Calculated properties

Crystal	Space group	Case	Theory	Result
Sr5N2Se2	C2/m	at 2 GPa	DFT (r2SCAN)	hole mass (harmonic mean over directions) 1.404 m_e
BaZrPbO<sub>5</sub>	C2/c	-	r2SCAN+rVV10	onset of strong absorption (10 per μm) 2.554 eV; reflectance at 589 nm 18.21 %; refractive index at 589 nm 2.479; extinction coefficient at 589 nm 0.139; refractive index at 193 nm 2.134; extinction coefficient at 193 nm 1.127